DFT results

We ran LC-ωPBE-D3(BJ)/SMD//B3LYP-D4 on the aqueous Si(OH)3-CH2CH2SiH3 + HF reaction (Si-C cleavage, SiC or SiCO cluster model) (3 added explicit waters, c(etchant) = 1 mol/L, associative path instead of the lowest path located) (remark: this method missed its lab check) and found that its ΔG‡ at 25 °C (maximum rise in G from the reactants or any prior minimum) is 169.7 kJ mol⁻¹. We ran ωB97M-V/SMD//B3LYP-D4 on the Si(NH2)2F-NHSiH3 + H3O⁺ acid hydrolysis reaction in water (Si–N cleavage, silicon nitride cluster model) (4 added explicit waters, c(etchant) = 1 mol/L, along the associative path) (remark: this method missed its lab check; probably overstates the barrier, as another protonated group would leave first; ωB97M-V's Si-N barriers are far below those from measured etch rates) and found that its ΔG‡ at 25 °C (maximum rise in G from the reactants or any prior minimum) is 34.4 kJ mol⁻¹ and its log10 of the reaction rate per bond in 1/s from the Eyring equation at 25 °C with 1 M etchant is 6.8. When the splitting of the silicon–hydrogen bond of Si(SiH3)(OH)2–H (a cluster mimicking silicon) by the F⁻ anion in water (3 added explicit waters, c(etchant) = 1 mol/L, along the associative path) is calculated with DLPNO-CCSD(T)/CBS//B3LYP-D4 plus ωB97M-V/SMD solvation (remark: this method missed its lab check), the ΔG‡ at 25 °C (maximum rise in G from the reactants or any prior minimum) is 79.0 kJ mol⁻¹ and the log10 of the reaction rate per bond in 1/s from the Eyring equation at 25 °C with 1 M etchant is -1.0. When the aqueous cleavage of the Si-O bond of Si(OH)3-OC2H5 (a cluster model of deposited SiO2) by HF2⁻ (3 added explicit waters, c(etchant) = 1 mol/L, associative path instead of the lowest path located) is calculated with ωB97M-V/C-PCM//B3LYP-D4 (remark: this method missed its lab check), the ΔG‡ at 25 °C (maximum rise in G from the reactants or any prior minimum) is 51.7 kJ mol⁻¹. When the aqueous cleavage of the Si-N bond of Si(NH2)3-NH2 (a cluster model of silicon nitride) by acetic acid (3 further explicit waters, etchant at 1 mol/L, an alternative to the lowest path found, associative path) is calculated with ωB97M-V/C-PCM//B3LYP-D4 (remark: this method missed its lab check; ωB97M-V's Si-N barriers are far below those from measured etch rates), the ΔG‡ at 25 °C (maximum rise in G from the reactants or any prior minimum) is 37.5 kJ mol⁻¹. We ran LC-ωPBE-D3(BJ)/SMD//B3LYP-D4 on the aqueous cleavage of the Sn-O bond of Sn(OH)3-OZn(OH)(H2O)2 (a cluster model of an oxide of In, Ga, Zn or Sn, such as IGZO or ITO) by H2O2 (keeping its O-O bond) (3 further explicit waters, etchant at 1 mol/L, an alternative to the lowest path found, a path on which the metal first binds the new group) (remark: this method missed its lab check; the metal has fewer neighbors than in many solids, so may react far more easily than its film; the metal may hold too few waters; ωB97M-V's barriers on metals are below measured ones; forms with a further bridge, which can be much lower, were left out) and found that its ΔG‡ at 25 °C (maximum rise in G from the reactants or any prior minimum) is 45.6 kJ mol⁻¹. When the aqueous cleavage of the Si-Si bond of Si(SiH3)F2-SiH3 (a cluster model of silicon) by OH⁻ with N(CH3)4⁺ (3 further explicit waters, etchant at 1 mol/L, its parts already together, associative path) is calculated with ωB97M-V/SMD//B3LYP-D4 (remark: this method missed its lab check), the ΔG‡ at 25 °C (maximum rise in G from the reactants or any prior minimum) is 41.2 kJ mol⁻¹ and the log10 of the per-bond transition state theory rate in s⁻¹ at 25 °C with 1 M preformed etchant complex is 5.6. When the aqueous cleavage of the Sn-O bond of Sn(OH)3-OSn(OH)3 (a cluster model of SnO2) by F⁻ (3 further explicit waters, etchant at 1 mol/L, a second alternative to the lowest path found, a path on which the metal first binds the new group) is calculated with ωB97M-V/C-PCM//B3LYP-D4 (remark: this method missed its lab check; the metal has fewer neighbors than in many solids, so may react far more easily than its film; the metal may hold too few waters; ωB97M-V's barriers on metals are below measured ones; forms with a further bridge, which can be much lower, were left out), the ΔG‡ at 25 °C (maximum rise in G from the reactants or any prior minimum) is 64.8 kJ mol⁻¹. We ran ωB97M-V/C-PCM//B3LYP-D4 on the aqueous Ti(OH)2F-OTi(OH)3 + HF reaction (Ti–O cleavage, TiO2 cluster model) (3 additional explicit water molecules, 1 M etchant, pathway in which the metal first binds the incoming group) (remark: this method missed its lab check; the metal has fewer neighbors than in many solids, so may react far more easily than its film; the metal may hold too few waters; ωB97M-V's barriers on metals are below measured ones; forms with a further bridge, which can be much lower, were left out) and found that its ΔG‡ at 25 °C (maximum rise in G from the reactants or any prior minimum) is 43.2 kJ mol⁻¹ and its log10 of the reaction rate per bond in 1/s from the Eyring equation at 25 °C with 1 M etchant is 5.2. We ran ωB97M-V/SMD//B3LYP-D4 on the reaction of the HF2⁻ anion with Y(OH)2(H2O)–OY(OH)2(H2O) (model compound for Y2O3) that cleaves the Y–O linkage in water (3 additional explicit waters, etchant concentration 1 mol L⁻¹, via initial coordination of the entering ligand to the metal, not the lowest route located) (remark: this method missed its lab check; the metal has fewer neighbors than in many solids, so may react far more easily than its film; the metal may hold too few waters; ωB97M-V's barriers on metals are below measured ones; forms with a further bridge, which can be much lower, were left out) and found that its ΔG‡ at 25 °C (maximum rise in G from the reactants or any prior minimum) is 50.1 kJ mol⁻¹. When the aqueous cleavage of the Ga-N bond of Ga(OH)2(H2O)-NH2 (a cluster model of GaN) by acid hydrolysis with H3O⁺ (3 further explicit waters, etchant at 1 mol/L, hydrolysis) is calculated with LC-ωPBE-D3(BJ)/SMD//B3LYP-D4 (remark: this method missed its lab check; the metal has fewer neighbors than in many solids, so may react far more easily than its film; the metal may hold too few waters; ωB97M-V's barriers on metals are below measured ones), the ΔG‡ at 25 °C (maximum rise in G from the reactants or any prior minimum) is 48.1 kJ mol⁻¹ and the log10 of the reaction rate per bond in 1/s from the Eyring equation at 25 °C with 1 M etchant is 4.4. When H2O2-mediated oxidation of the silicon model compound SiH2(SiH3)–H at the Si–H bond in aqueous solution (one-step oxidation pathway at c_etchant = 1 M, model with 3 additional explicit H₂O) is calculated with ωB97M-V/SMD//B3LYP-D4 (remark: this method missed its lab check), the ΔG‡ at 25 °C (maximum rise in G from the reactants or any prior minimum) is 145.2 kJ mol⁻¹, the log10 of the reaction rate per bond in 1/s from the Eyring equation at 25 °C with 1 M etchant is -12.6 and the log_10 of the per-bond second-order Eyring rate constant (M⁻¹ s⁻¹) at 25 °C in the dilute limit is -12.6. When the reaction of H3O⁺(aq) with the GaP model cluster Ga(OH)2(H2O)-PH2 that hydrolyzes the Ga–P bond (explicit solvation by 3 extra waters, 1 molar etchant, hydrolytic mechanism) is calculated with DLPNO-CCSD(T)/CBS//B3LYP-D4 plus ωB97M-V/SMD solvation (remark: this method missed its lab check; the metal has fewer neighbors than in many solids, so may react far more easily than its film; the metal may hold too few waters; ωB97M-V's barriers on metals are below measured ones), the ΔG‡ at 25 °C (maximum rise in G from the reactants or any prior minimum) is 67.1 kJ mol⁻¹ and the log10 of the reaction rate per bond in 1/s from the Eyring equation at 25 °C with 1 M etchant is 1.0. When the aqueous cleavage of the Si-O bond of SiF3-OAs(OH)2 (a cluster model of arsenic-doped oxide) by OH⁻ (3 further explicit waters, etchant at 1 mol/L, associative path) is calculated with ωB97M-V/SMD//B3LYP-D4 (remark: this method missed its lab check), the ΔG‡ at 25 °C (maximum rise in G from the reactants or any prior minimum) is 65.4 kJ mol⁻¹ and the log10 of the reaction rate per bond in 1/s from the Eyring equation at 25 °C with 1 M etchant is 1.3. We ran ωB97M-V/SMD//B3LYP-D4 on Si–N bond cleavage by aqueous OH⁻ in the silicon nitride cluster model Si(OH)2F-NHSiH3 (3 added explicit waters, c(etchant) = 1 mol/L, along the associative path) (remark: this method missed its lab check; ωB97M-V's Si-N barriers are far below those from measured etch rates) and found that its ΔG‡ at 25 °C (maximum rise in G from the reactants or any prior minimum) is 49.7 kJ mol⁻¹, its log10 of the reaction rate per bond in 1/s from the Eyring equation at 25 °C with 1 M etchant is 4.1 and its log_10 of the per-bond second-order Eyring rate constant (M⁻¹ s⁻¹) at 25 °C in the dilute limit is 7.5. When the aqueous cleavage of the Zn-O bond of Zn(OH)(H2O)2-OZn(OH)(H2O)2 (a cluster model of an oxide of In, Ga, Zn or Sn, such as IGZO or ITO) by HO2⁻ (keeping its O-O bond) (3 additional explicit water molecules, 1 M etchant, pathway in which the metal first binds the incoming group) is calculated with ωB97M-V/C-PCM//B3LYP-D4 (remark: this method missed its lab check; the metal has fewer neighbors than in many solids, so may react far more easily than its film; the metal may hold too few waters; ωB97M-V's barriers on metals are below measured ones; forms with a further bridge, which can be much lower, were left out), the ΔG‡ at 25 °C (maximum rise in G from the reactants or any prior minimum) is 30.2 kJ mol⁻¹ and the log10 of the reaction rate per bond in 1/s from the Eyring equation at 25 °C with 1 M etchant is 7.5. When the aqueous cleavage of the Si-N bond of Si(NHSiH3)(NH2)2-NHSiH3 (a cluster model of silicon nitride) by HF with H3O⁺ (3 further explicit waters, etchant at 1 mol/L, its parts already together, an alternative to the lowest path found, associative path) is calculated with ωB97M-V/C-PCM//B3LYP-D4 (remark: this method missed its lab check; ωB97M-V's Si-N barriers are far below those from measured etch rates), the ΔG‡ at 25 °C (maximum rise in G from the reactants or any prior minimum) is 56.9 kJ mol⁻¹. When the aqueous Si(NH2)3-N(CH3)SiH3 + H3PO4 reaction (Si–N cleavage, SiCN cluster model) (3 added explicit waters, c(etchant) = 1 mol/L, associative path instead of the lowest path located) is calculated with PBE0-D3(BJ)/SMD//B3LYP-D4 (remark: this method missed its lab check; ωB97M-V's Si-N barriers are far below those from measured etch rates), the ΔG‡ at 25 °C (maximum rise in G from the reactants or any prior minimum) is 31.8 kJ mol⁻¹. We ran ωB97M-V/SMD//B3LYP-D4 on the aqueous oxidation of the Ge-Sn bond of GeH3-SnH3 (a cluster model of GeSn) by HO2⁻ (3 further explicit waters, etchant at 1 mol/L, one-step oxidation) (remark: this method missed its lab check) and found that its ΔG‡ at 25 °C (maximum rise in G from the reactants or any prior minimum) is 107.5 kJ mol⁻¹, its log10 of the reaction rate per bond in 1/s from the Eyring equation at 25 °C with 1 M etchant is -6.0 and its log_10 of the per-bond second-order Eyring rate constant (M⁻¹ s⁻¹) at 25 °C in the dilute limit is -6.0. When the reaction of the OH⁻ anion with Si(OH)3–OSi(OH)F2 (model compound for SiO2) that cleaves the Si–O linkage in water (3 added explicit waters, c(etchant) = 1 mol/L, along the associative path) is calculated with LC-ωPBE-D3(BJ)/SMD//B3LYP-D4 (remark: this method missed its lab check), the ΔG‡ at 25 °C (maximum rise in G from the reactants or any prior minimum) is 64.6 kJ mol⁻¹ and the log10 of the reaction rate per bond in 1/s from the Eyring equation at 25 °C with 1 M etchant is 1.5. We ran PBE0-D3(BJ)/SMD//B3LYP-D4 on the oxidation of the Si-Ge bond in the SiGe cluster model SiF3-GeH3 by aqueous peracetic acid (3 extra explicit H2O, [etchant] = 1 M, multistep oxidation pathway) (remark: this method missed its lab check; ωB97M-V's barriers for Ge and SiGe are far above those from measured etch rates) and found that its ΔG‡ at 25 °C (maximum rise in G from the reactants or any prior minimum) is 35.6 kJ mol⁻¹ and its log10 of the reaction rate per bond in 1/s from the Eyring equation at 25 °C with 1 M etchant is 6.6. We ran r2SCAN-D4/SMD//B3LYP-D4 on the aqueous cleavage of the Si-O bond of Si(OH)3-OAl(OH)3⁻ (a cluster model of a silicate of Al) by acid hydrolysis with H3O⁺ (3 added explicit waters, c(etchant) = 1 mol/L, along the associative path) (remark: this method missed its lab check; the metal has fewer neighbors than in many solids, so may react far more easily than its film; the metal may hold too few waters; forms with a further bridge, which can be much lower, were left out) and found that its ΔG‡ at 25 °C (maximum rise in G from the reactants or any prior minimum) is 79.1 kJ mol⁻¹ and its log10 of the reaction rate per bond in 1/s from the Eyring equation at 25 °C with 1 M etchant is -1.1. We ran r2SCAN-D4/SMD//B3LYP-D4 on the aqueous cleavage of the B-O bond of [B(OH)2F-OSiH3]⁻ (a cluster model of borosilicate glass) by water (helped by H3PO4) (3 further explicit waters, etchant at 1 mol/L, dissociative path) (remark: this method missed its lab check) and found that its ΔG‡ at 25 °C (maximum rise in G from the reactants or any prior minimum) is 26.7 kJ mol⁻¹ and its log10 of the reaction rate per bond in 1/s from the Eyring equation at 25 °C with 1 M etchant is 8.1. We ran ωB97M-V/SMD//B3LYP-D4 on the aqueous cleavage of the Hf-O bond of Hf(OH)3-OSi(OH)3 (a cluster model of a silicate of Hf) by F⁻ (3 further explicit waters, etchant at 1 mol/L, a path on which the metal first binds the new group) (remark: this method missed its lab check; the metal has fewer neighbors than in many solids, so may react far more easily than its film; the metal may hold too few waters; ωB97M-V's barriers on metals are below measured ones; forms with a further bridge, which can be much lower, were left out) and found that its ΔG‡ at 25 °C (maximum rise in G from the reactants or any prior minimum) is 54.0 kJ mol⁻¹ and its log10 of the reaction rate per bond in 1/s from the Eyring equation at 25 °C with 1 M etchant is 3.3.